Computed values

Compound; Case; Theory; Remark; O-vacancy filling reaction energy vs. ½N2 (q_empty = 0, q_filled = -1, EF at CBM, favorable below zero) [eV]; O-vacancy filling reaction energy vs. ½N2 (q_empty = +2, q_filled = -1, EF at CBM, favorable below zero) [eV]
N on O's site in amorphous InGaZnO4 of low density (5.24 g/cm³); at an O site originally bonded to Ga at 1.91 Å, Zn at 1.95 Å, In at 2.17 Å; DD-PBE0; "a learned potential made the glass; not checked against measurements, and a related check on crystals missed; one site in one model"; -0.98; -2.94